Calculated properties

| compound | space group | case | functional | result |
|---|---|---|---|---|
| MnSe | Cmcm | on the lattice of TiSe | PBEsol | average DOS within approximately ±0.4 eV of the Fermi level 0.928 states/eV per atom; spin polarization near E_F -13.69 %; maximum atom-resolved spin moment 3.435 μ_B |
| Hf₅Pd | Cmmm | uniaxially strained by +0.5% along [100] | PBEsol | average DOS within approximately ±0.2 eV of the Fermi level 1.186 states/eV per atom; strain-induced change in total energy 0.141 meV/atom; uniaxial stress σ (positive in tension) 0.512 GPa |
| K2NaLaF6 | I4/m | -1.5% biaxial strain in the (001) plane | r2SCAN | conduction-band effective mass 0.56 m_e |
| Ag₅BaMgP₂ | P4/mmm | - | HSE06 | calculated E_g 0.00 eV |